DFT-r2SCAN gives the (20-23) Fe3 Si1 Zr2 surface (P6_3/mmc, hexagonal) a surface energy γ of 2.43 J/m². r²SCAN+rVV10 gives Cs1 I4 Sb1 (C2/c, monoclinic) a density of 4.46 g/cm³, a ΔE vs. competing phases of 59 meV per atom and a cohesive energy per atom of 2.39 eV/atom. r²SCAN+rVV10 gives Ba1 Cu2 Pd3 (P6/mmm, hexagonal) an E_form of -0.37 eV/atom. r²SCAN+rVV10 gives In1 La1 Zn3 (Cmme, orthorhombic) a modulus of rigidity (G) of 42 GPa and a Young's modulus (Y) of 106 GPa. r²SCANh gives In1 Na1 Sn2 (P2_12_12_1, orthorhombic) an E_form of -0.22 eV/atom. DFT-r2SCAN predicts that the (111) Mn11 Pd21 surface (P4/mmm, tetragonal) has a r2SCAN E_ads(H2S, molecular) of -0.56 eV. DFT-PBEsol predicts that In1 O2 Sn1 (R-3m, rhombohedral) has a net magnetic moment μ of 0.00 Bohr magnetons per atom. DFT-r2SCAN predicts that Ge16 Ni1 O48 Sn7 (C2, monoclinic) has an E_form of -1.70 eV/atom. DFT-r2SCAN predicts that a dilute Sr impurity in Hf3 N4 Zr2 (C2/m, monoclinic) has a strontium heat of solution of 2.44 eV, a Sr dissolution enthalpy under solute-saturated conditions of 2.44 eV and a misfit volume of Sr of 7.8 Å³. DFT-r2SCAN predicts that the point defect C_i in Sc2 Si4 Tc3 (P2_1/c, monoclinic) has a single-atom carbon binding energy in the host of -1.42 eV, a ΔV_rel(C_i) of 5.8 Å³ and a change in the cell's net magnetic moment due to a single carbon interstitial of 0.00 μB. DFT-r2SCAN gives the (201) surface of Mo2FeB2 (P4/mbm) a meta-GGA (r2SCAN) adsorption energy for *H of -0.88 eV, a meta-GGA (r2SCAN) adsorption energy for *N of -1.26 eV and a r²SCAN adsorption energy difference ΔE_H* − ΔE_N* of 0.375 eV. DFT-r2SCAN predicts that the (01-12) Li1 O6 Sr3 Ta1 surface (R-3c, rhombohedral) has a valence band maximum below the vacuum level of 3.70 eV. r²SCAN0 gives PdSi7O16 (C2) a volume of 15.0 Å^3/atom. DFT-r2SCAN gives a neutral Zn vacancy in Cu2ZnSiTe3S (Cm) a ΔM_tot per vacancy of 0.00 μB. DFT-r2SCAN predicts that orthorhombic SrGe2 has a bulk modulus B of 36 GPa. r²SCAN+rVV10 gives spinel HgIn2S4 a modulus of rigidity (G) of 22 GPa and a Young's modulus (Y) of 61 GPa. DFT-r2SCAN gives the (010) surface of La27WPt17 (P1) a surface energy γ of 0.84 J/m². the study of a defect (r²SCAN+rVV10, along one configuration coordinate) predicts that the point defect Sn_Se in Cd4 Se3 Te1 (Pmm2, orthorhombic) has a full width at half height of the defect luminescence band at 300 K of 0.32 eV and a total Huang-Rhys (HR) factor of the defect centre of 29.8. r²SCAN, against HSE06's band edges predicts that the point defect C_i in As3 Cd2 P1 Si2 (C2, monoclinic) has a donor CTL below the CB minimum of 1.04 eV, an acceptor level above the VBM of 1.21 eV and a deepest defect energy level (above the VBM or below the CBM, whichever is closer) of 0.68 eV. DFT-r2SCAN predicts that Ba24 Nb15 O64 S1 (R3m, rhombohedral) has an E_form of -3.10 eV/atom. r²SCAN+rVV10 gives Er8 Eu7 Te16 Ti1 (R-3m, rhombohedral) (remark: 4f moments left out) a largest local moment of 6.90 μB, a magnetic polarization J of 0.11 T, a magnitude of the spin polarization at the Fermi level of 0.00 % and an energy advantage of parallel spin alignment over the best alternative arrangement of -8 meV per magnetic atom. DD-RSH-CAM with spin-orbit coupling predicts that Cs2Mg2Te3 (C2/m) has a theoretical DD-RSH-CAM minimum direct gap minus fundamental gap of 0.05 eV. r²SCAN+rVV10 predicts that Al2 Te2 Y5 (Cmce, orthorhombic) has a volume of 27.1 Å^3/atom. DFT-r2SCAN predicts that Ca3PdCu (R3) has a modulus of rigidity (G) of 16 GPa and a Young's modulus (Y) of 42 GPa.